[LAK on r2SCAN geometries] a-In-Ga-O (cation ratio In:Ga = 1:2), O atom (bonded to 4 In; 3.37 Å from the defect) at an O vacancy holding one H (charge -1; as H on metal; the missing O was bonded to 2 Ga; nearest metals Ga at 1.4 Å, Ga at 1.7 Å, Ga at 2.6 Å, In at 2.9 Å and In at 3.5 Å) (remark: such values missed their lab check; a learned potential made the glass; metals trap two of the electrons, and in HSE06 such forms are almost never as stable as charge +1): quadrupole coupling C_Q of ¹⁷O = -2.87 MHz
[LAK on r2SCAN geometries] In2O3 in the amorphous phase, O atom (bonded to 4 In; 3.49 Å from the defect) at an O vacancy holding two H (charge 0; as two H on metals; the missing O was bonded to 4 In; nearest metals In at 2.1 Å, In at 2.2 Å, In at 2.4 Å, In at 2.9 Å and In at 3.9 Å) (remark: such values missed their lab check; a learned potential made the glass): quadrupole coupling C_Q of ¹⁷O = 2.43 MHz
[LAK on r2SCAN geometries] In-Ga-Zn oxide (amorphous, 5:1:6 metal atomic ratio), O atom (bonded to 1 In and 3 Zn; 3.03 Å from the defect) at an O vacancy holding one H (charge -1; as H on metal; the missing O was bonded to 4 Zn; nearest metals Zn at 1.8 Å, Zn at 1.9 Å, Zn at 2.1 Å, Zn at 2.1 Å and Ga at 3.5 Å) (remark: such values missed their lab check; a learned potential made the glass; it may ionize in a larger cell; metals trap two of the electrons, and in HSE06 such forms are almost never as stable as charge +1): quadrupole coupling C_Q of ¹⁷O = 1.91 MHz
[HSE06 on r2SCAN geometries] a-In-Zn-O (cation ratio In:Zn = 1:2), O atom (bonded to 1 In and 3 Zn; 3.41 Å from the defect) at interstitial H (charge -1; as H on metal; nearest metals Zn at 1.6 Å, Zn at 1.7 Å, In at 2.8 Å, Zn at 2.8 Å and Zn at 3.3 Å) (remark: such values missed their lab check; a learned potential made the glass; usually not the lowest form at this charge): quadrupole coupling C_Q of ¹⁷O = 1.02 MHz
[HSE06 on r2SCAN geometries] a-In-Zn-O (cation ratio In:Zn = 2:1), O atom (bonded to 3 In; to 4 In without the defect; 2.65 Å from the defect) at an O vacancy (charge +2; the missing O was bonded to 3 In; nearest metals In at 2.0 Å, In at 2.3 Å, Zn at 3.3 Å, In at 3.3 Å and In at 3.6 Å) (remark: such values missed their lab check; a learned potential made the glass; the structure isn't a minimum in HSE06; includes a lasting rearrangement of the glass): quadrupole coupling C_Q of ¹⁷O = 5.19 MHz
[LAK on r2SCAN geometries] a-Ga-Zn-O (cation ratio Ga:Zn = 1:1), O atom (bonded to 2 Ga and 1 Zn; 3.98 Å from the defect) at an O vacancy (charge +2; the missing O was bonded to 1 Ga and 3 Zn; nearest metals Ga at 2.1 Å, Zn at 2.2 Å, Zn at 2.3 Å, Zn at 2.4 Å and Zn at 3.7 Å) (remark: such values missed their lab check; a learned potential made the glass): quadrupole coupling C_Q of ¹⁷O = 4.99 MHz
[LAK on r2SCAN geometries] amorphous In-Ga-Zn oxide (In:Ga:Zn = 3:2:1), O atom (bonded to 3 In and 1 Zn; 2.50 Å from the defect) at an O vacancy holding one H (charge +1; as H on metal; the missing O was bonded to 4 In; nearest metals In at 2.0 Å, In at 2.2 Å, In at 2.2 Å, In at 2.3 Å and Ga at 3.3 Å) (remark: such values missed their lab check; a learned potential made the glass): quadrupole coupling C_Q of ¹⁷O = 3.84 MHz
[HSE06 on r2SCAN geometries] amorphous In-Ga-Zn oxide (In:Ga:Zn = 10:1:1), O atom (bonded to 3 In and 1 Zn; 3.14 Å from the defect) at an O vacancy holding one H (charge -1; as H on metal; the missing O was bonded to 4 In; nearest metals In at 2.0 Å, In at 2.0 Å, In at 2.5 Å, In at 2.5 Å and Zn at 3.4 Å) (remark: such values missed their lab check; a learned potential made the glass; it may ionize in a larger cell; metals trap two of the electrons, and in HSE06 such forms are almost never as stable as charge +1): quadrupole coupling C_Q of ¹⁷O = 2.26 MHz
[DFT (r2SCAN)] In-Ga-Zn oxide (amorphous, 2:3:1 metal atomic ratio), O atom (bonded to 1 In and 2 Ga; 2.73 Å from the defect) at an O vacancy (charge 0; the missing O was bonded to 3 In and 1 Ga; nearest metals In at 1.7 Å, In at 2.3 Å, Ga at 2.5 Å, Ga at 2.8 Å and In at 2.8 Å) (remark: such values missed their lab check; a learned potential made the glass): quadrupole coupling C_Q of ¹⁷O = 5.39 MHz, field-gradient asymmetry η = 0.39
[HSE06 on r2SCAN geometries] a-Ga-Zn-O (cation ratio Ga:Zn = 1:2), O atom (bonded to 2 Ga and 2 Zn; 3.29 Å from the defect) at an O vacancy holding one H (charge +1; as H on metal; the missing O was bonded to 2 Ga and 1 Zn; nearest metals Zn at 1.9 Å, Ga at 2.0 Å, Ga at 2.4 Å, Zn at 3.2 Å and Ga at 3.3 Å) (remark: such values missed their lab check; a learned potential made the glass; the sign means little, as η is near 1): quadrupole coupling C_Q of ¹⁷O = 2.04 MHz
[DFT (r2SCAN)] In-Ga-Zn oxide (amorphous, 2:1:3 metal atomic ratio), O atom (bonded to 4 In; 2.80 Å from the defect) at an O vacancy holding two H (charge +2; as one H on metal and a hydroxyl; the missing O was bonded to 2 In and 2 Zn; nearest metals In at 2.1 Å, In at 2.2 Å, Zn at 2.6 Å, Zn at 3.1 Å and Zn at 3.2 Å) (remark: such values missed their lab check; a learned potential made the glass): quadrupole coupling C_Q of ¹⁷O = 2.37 MHz, field-gradient asymmetry η = 0.32
[LAK on r2SCAN geometries] amorphous InGaZnO4 (cooled at 3 K/ps), O atom (bonded to 1 In and 3 Zn; 3.73 Å from the defect) at interstitial H (charge +1; as a hydroxyl; nearest metals Ga at 2.2 Å, Zn at 2.4 Å, Zn at 2.4 Å, Zn at 2.5 Å and In at 2.7 Å) (remark: such values missed their lab check; a learned potential made the glass): quadrupole coupling C_Q of ¹⁷O = 2.34 MHz
[HSE06 on r2SCAN geometries] amorphous In-Ga oxide (In:Ga = 1:1), O atom (bonded to 3 Ga; 3.75 Å from the defect) at interstitial H (charge -1; as a hydroxyl; nearest metals Ga at 2.3 Å, In at 2.6 Å, In at 2.7 Å, Ga at 2.7 Å and Ga at 2.7 Å) (remark: such values missed their lab check; a learned potential made the glass; metals trap two of the electrons, and in HSE06 such forms are almost never as stable as charge +1; includes a lasting rearrangement of the glass): quadrupole coupling C_Q of ¹⁷O = 5.44 MHz
[LAK on r2SCAN geometries] a-In-Ga-O (cation ratio In:Ga = 1:5), O atom (bonded to 1 In and 2 Ga; 2.58 Å from the defect) at an O vacancy holding one H (charge +1; as H on metal; the missing O was bonded to 1 In and 2 Ga; nearest metals Ga at 1.8 Å, In at 2.3 Å, Ga at 3.0 Å, Ga at 3.6 Å and Ga at 3.7 Å) (remark: such values missed their lab check; a learned potential made the glass; includes a lasting rearrangement of the glass): quadrupole coupling C_Q of ¹⁷O = 2.13 MHz
[HSE06 on r2SCAN geometries] a-Ga-Zn-O (cation ratio Ga:Zn = 1:5), O atom (bonded to 1 Ga and 3 Zn; 2.46 Å from the defect) at interstitial H (charge -1; as H on metal; nearest metals Zn at 1.6 Å, Ga at 1.7 Å, Ga at 3.1 Å, Zn at 3.2 Å and Zn at 3.4 Å) (remark: such values missed their lab check; a learned potential made the glass; usually not the lowest form at this charge): quadrupole coupling C_Q of ¹⁷O = -2.35 MHz
[DFT (r2SCAN)] In-Ga-Zn oxide (amorphous, 1:2:1 metal atomic ratio), O atom (bonded to 1 In, 1 Ga and 2 Zn; 2.85 Å from the defect) at interstitial H (charge +1; as a hydroxyl; nearest metals Ga at 2.4 Å, Zn at 2.6 Å, Ga at 2.7 Å, Ga at 3.3 Å and In at 3.4 Å) (remark: such values missed their lab check; a learned potential made the glass): quadrupole coupling C_Q of ¹⁷O = 2.99 MHz, field-gradient asymmetry η = 0.63
[DFT (r2SCAN)] In-Ga-Zn oxide (amorphous, 1:3:6 metal atomic ratio), O atom (bonded to 2 Ga and 2 Zn; to 2 Ga and 1 Zn without the defect; 3.19 Å from the defect) at interstitial H (charge +1; as a hydroxyl; nearest metals Ga at 2.4 Å, Ga at 2.5 Å, Zn at 2.6 Å, Zn at 2.7 Å and Ga at 2.9 Å) (remark: such values missed their lab check; a learned potential made the glass): quadrupole coupling C_Q of ¹⁷O = -3.20 MHz, field-gradient asymmetry η = 0.76
[HSE06 on r2SCAN geometries] a-Ga-Zn-O (cation ratio Ga:Zn = 5:1), O atom (bonded to 3 Ga; 3.04 Å from the defect) at interstitial H (charge -1; as H on metal; nearest metals Ga at 1.6 Å, Ga at 2.6 Å, Ga at 2.7 Å, Ga at 2.8 Å and Zn at 2.9 Å) (remark: such values missed their lab check; a learned potential made the glass; usually not the lowest form at this charge): quadrupole coupling C_Q of ¹⁷O = 6.30 MHz
[HSE06 on r2SCAN geometries] In-Ga-Zn oxide (amorphous, 5:1:3 metal atomic ratio), O atom (bonded to 2 In and 1 Ga; 3.52 Å from the defect) at two interstitial H from a split H2 (charge 0; as one H on metal and a hydroxyl; the metals nearest to either H are Zn at 1.7 Å, Zn at 2.0 Å, In at 2.5 Å, In at 2.6 Å and In at 2.6 Å) (remark: such values missed their lab check; a learned potential made the glass): quadrupole coupling C_Q of ¹⁷O = 4.48 MHz
[LAK on r2SCAN geometries] a-In-Zn-O (cation ratio In:Zn = 5:1), O atom (bonded to 3 In at 2.05 to 2.10 Å), pristine, quenched model 7 (remark: such values missed their lab check; a learned potential made the glass): quadrupole coupling C_Q of ¹⁷O = 4.30 MHz
[LAK on r2SCAN geometries] a-In-Zn-O (cation ratio In:Zn = 1:1), O atom (bonded to 2 In and 2 Zn; 3.37 Å from the defect) at an O vacancy (charge +2; the missing O was bonded to 1 In and 2 Zn; nearest metals Zn at 2.0 Å, In at 2.1 Å, Zn at 2.4 Å, Zn at 3.4 Å and Zn at 3.4 Å) (remark: such values missed their lab check; a learned potential made the glass; includes a lasting rearrangement of the glass): quadrupole coupling C_Q of ¹⁷O = -2.18 MHz
[r2SCAN with semicore states] amorphous In-Ga-Zn oxide (In:Ga:Zn = 2:1:1), O atom (bonded to 3 In and 1 Ga at 2.02 to 2.29 Å), defect-free, quenched sample 8 (remark: such values missed their lab check; a learned potential made the glass; the sign means little, as η is near 1): quadrupole coupling C_Q of ¹⁷O = 2.09 MHz
[HSE06 on r2SCAN geometries] In-Ga-Zn oxide (amorphous, 1:4:1 metal atomic ratio), O atom (bonded to 2 Ga and 1 Zn; 3.58 Å from the defect) at an O vacancy holding two H (charge 0; as two H on metals; the missing O was bonded to 3 Ga and 1 Zn; nearest metals Ga at 1.7 Å, Ga at 2.0 Å, Ga at 2.4 Å, Zn at 2.7 Å and Ga at 3.5 Å) (remark: such values missed their lab check; a learned potential made the glass): quadrupole coupling C_Q of ¹⁷O = -4.63 MHz
[LAK on r2SCAN geometries] a-Ga-Zn-O (cation ratio Ga:Zn = 2:1), O atom (bonded to 1 Ga and 3 Zn; 3.70 Å from the defect) at an O vacancy (charge 0; the missing O was bonded to 2 Ga and 1 Zn; nearest metals Ga at 1.7 Å, Zn at 1.7 Å, Ga at 2.4 Å, Ga at 3.2 Å and Ga at 3.5 Å) (remark: such values missed their lab check; a learned potential made the glass): quadrupole coupling C_Q of ¹⁷O = -1.76 MHz
[DFT (r2SCAN)] a-In-Ga-O (cation ratio In:Ga = 2:1), O atom (bonded to 2 In and 1 Ga; 3.89 Å from the defect) at an O vacancy holding one H (charge -1; as H on metal; the missing O was bonded to 2 In and 1 Ga; nearest metals Ga at 1.5 Å, In at 2.0 Å, In at 2.6 Å, In at 3.2 Å and Ga at 3.2 Å) (remark: such values missed their lab check; a learned potential made the glass; it may ionize in a larger cell; metals trap two of the electrons, and in HSE06 such forms are almost never as stable as charge +1): quadrupole coupling C_Q of ¹⁷O = 4.12 MHz, field-gradient asymmetry η = 0.63
[r2SCAN with semicore states] In-Ga-Zn oxide (amorphous, 2:1:2 metal atomic ratio), O atom (bonded to 1 In, 1 Ga and 2 Zn at 1.87 to 2.26 Å), pristine, quenched model 7 (remark: such values missed their lab check; a learned potential made the glass): quadrupole coupling C_Q of ¹⁷O = 1.70 MHz
[DFT (r2SCAN)] In-Ga-Zn oxide (amorphous, 1:1:2 metal atomic ratio), O atom (bonded to 1 In, 1 Ga and 1 Zn; 2.98 Å from the defect) at an O vacancy with one H 2.1 Å away (charge -1; as H on metal; the missing O was bonded to 1 Ga and 3 Zn; the metals nearest to the vacant site are Ga at 1.5 Å, Zn at 1.7 Å, Zn at 1.8 Å, Zn at 2.0 Å and Zn at 3.3 Å) (remark: such values missed their lab check; a learned potential made the glass; it may ionize in a larger cell; metals trap two of the electrons, and in HSE06 such forms are almost never as stable as charge +1): quadrupole coupling C_Q of ¹⁷O = 4.49 MHz, field-gradient asymmetry η = 0.39
[r2SCAN with semicore states] amorphous In-Ga-Zn oxide (In:Ga:Zn = 4:1:1), O atom (bonded to 3 In at 2.03 to 2.14 Å), defect-free, quenched sample 5 (remark: such values missed their lab check; a learned potential made the glass): quadrupole coupling C_Q of ¹⁷O = 5.07 MHz
[r2SCAN with semicore states] amorphous In-Ga oxide (In:Ga = 3:1), O atom (bonded to 2 In and 2 Ga at 1.97 to 2.33 Å), defect-free, quenched sample 6 (remark: such values missed their lab check; a learned potential made the glass): quadrupole coupling C_Q of ¹⁷O = 1.06 MHz
[r2SCAN with semicore states] a-In-Zn-O (cation ratio In:Zn = 1:3), O atom (bonded to 4 Zn at 1.99 to 2.17 Å), pristine, quenched model 5 (remark: such values missed their lab check; a learned potential made the glass): quadrupole coupling C_Q of ¹⁷O = -2.75 MHz